Within r2SCAN+rVV10, the (001) face of monoclinic Cs₂Sn₂Te₅ (C2/c) is found to have a surface energy of 0.2 J/m2.
The (13-42) surface of LuBO3 (P63/m) was studied in r2SCAN meta-GGA, where its surface energy equals 1.1 J/m2.